Computed values

Calculations on monoclinic Ba₂PtBi₂ in C2/m with r²SCAN+rVV10 yield an occupation n_5p per Ba atom of 6.0, a mean energy of the filled barium 5p states measured from the Fermi level of -13.75 eV, an occupation n_5d per Pt atom of 9.2, a mean energy of the filled platinum 5d states measured from the Fermi level of -2.84 eV, an occupation n_6s per Bi atom of 1.8 and a mean energy of the filled bismuth 6s states measured from the Fermi level of -10.60 eV.
Calculations on hexagonal Er₃Co₁₁B₄ in P6/mmm with r2SCAN yield an occupation n_5d per Er atom of 2.3, a mean energy of the filled erbium 5d states measured from the Fermi level of -2.92 eV, an occupation n_3d per Co atom of 7.8, a mean energy of the filled cobalt 3d states measured from the Fermi level of -2.50 eV, an occupation n_2p per B atom of 2.7 and a mean energy of the filled boron 2p states measured from the Fermi level of -4.13 eV.
With r2SCAN, we obtain for orthorhombic Y₅RuGe₂ in Pnma an occupation n_4d per Y atom of 2.0, a mean energy of the filled yttrium 4d states measured from the Fermi level of -1.91 eV, an occupation n_4d per Ru atom of 7.6, a mean energy of the filled ruthenium 4d states measured from the Fermi level of -2.17 eV, an occupation n_4s per Ge atom of 1.4 and a mean energy of the filled germanium 4s states measured from the Fermi level of -8.30 eV.
Calculations on Lu2BiGaS6 in P21/m with r²SCAN+rVV10 yield an occupation n_4s per Ga atom of 0.9, a band center ε_4s − E_VBM of occupied Ga states of -7.41 eV, an occupation n_4p per Ga atom of 1.6, an occupation n_3p per S atom of 4.7 and a band center ε_3p − E_VBM of occupied S states of -2.09 eV.
With r2SCAN, we obtain for alpha-Ga₄GeO₈ an occupation n_4s per Ga atom of 0.5, a band center ε_4s − E_VBM of occupied Ga states of -5.81 eV, an occupation n_4p per Ga atom of 0.7, a band center ε_4p − E_VBM of occupied Ga states of -3.59 eV, an occupation n_4s per Ge atom of 0.6 and a band center ε_4s − E_VBM of occupied Ge states of -7.62 eV.
With r2SCAN, we obtain for tetragonal Ca₂Rh₄ZnAs₃ in P4̄m2 an occupation n_4d per Rh atom of 8.5, a mean energy of the filled rhodium 4d states measured from the Fermi level of -2.79 eV, an occupation n_3d per Zn atom of 10, a mean energy of the filled zinc 3d states measured from the Fermi level of -7.50 eV, an occupation n_4s per As atom of 1.6 and a mean energy of the filled arsenic 4s states measured from the Fermi level of -12.10 eV.
With r2SCAN, we obtain for orthorhombic Ba₃AlF₉ in Pnma an occupation n_5p per Ba atom of 5.9, a band center ε_5p − E_VBM of occupied Ba states of -8.76 eV, an occupation n_3p per Al atom of 0.5, a band center ε_3p − E_VBM of occupied Al states of -3.51 eV, an occupation n_2p per F atom of 5.8 and a band center ε_2p − E_VBM of occupied F states of -1.70 eV.
Calculations on trigonal titanium(III) sulfide in P3̄1c with r2SCAN yield an occupation n_3d per Ti atom of 2.8, a mean energy of the filled titanium 3d states measured from the Fermi level of -3.18 eV, an occupation n_3p per S atom of 4.6 and a mean energy of the filled sulfur 3p states measured from the Fermi level of -4.22 eV.
Calculations on RbTlMo2O8 in P-3m1 with r2SCAN yield an occupation n_4p per Rb atom of 6.0, a band center ε_4p − E_VBM of occupied Rb states of -7.79 eV, an occupation n_6s per Tl atom of 0.7, a band center ε_6s − E_VBM of occupied Tl states of -5.62 eV, an occupation n_6p per Tl atom of 0.6 and a band center ε_6p − E_VBM of occupied Tl states of -3.40 eV.
With r2SCAN, we obtain for ZrTi2In in P4/mmm an occupation n_5p per In atom of 2.7 and a mean energy of the filled indium 5p states measured from the Fermi level of -2.48 eV.
With r2SCAN, we obtain for monoclinic Pd₆CuSb in C2/m an occupation n_5p per Sb atom of 3.1 and a mean energy of the filled antimony 5p states measured from the Fermi level of -4.75 eV.
Calculations on monoclinic K₂Y₂PaSe₆ in C2/m with r²SCAN+rVV10 yield an occupation n_4p per Se atom of 4.7 and a band center ε_4p − E_VBM of occupied Se states of -3.08 eV.
With r²SCAN+U, we obtain for tetragonal LiGdCu₂F₈ in I422 an occupation n_2p per F atom of 5.7 and a band center ε_2p − E_VBM of occupied F states of -2.44 eV.
With r2SCAN, we obtain for tetragonal Ba₂CaAg₃Sn₄ in P4̄m2 an occupation n_5p per Ba atom of 6.0, a mean energy of the filled barium 5p states measured from the Fermi level of -13.59 eV, an occupation n_4d per Ag atom of 9.8, a mean energy of the filled silver 4d states measured from the Fermi level of -4.74 eV, an occupation n_5s per Sn atom of 1.7 and a mean energy of the filled tin 5s states measured from the Fermi level of -6.88 eV.
With r2SCAN, we obtain for orthorhombic RbBe₂B₂O₄(BO₃) in Pmn2₁ an occupation n_4p per Rb atom of 6.0, a band center ε_4p − E_VBM of occupied Rb states of -8.38 eV, an occupation n_2p per B atom of 1.1, a band center ε_2p − E_VBM of occupied B states of -4.59 eV, an occupation n_2p per O atom of 5.0 and a band center ε_2p − E_VBM of occupied O states of -2.86 eV.
With r2SCAN, we obtain for tetragonal HfPd₅Ge in P4/mmm an occupation n_4p per Ge atom of 2.9 and a mean energy of the filled germanium 4p states measured from the Fermi level of -4.39 eV.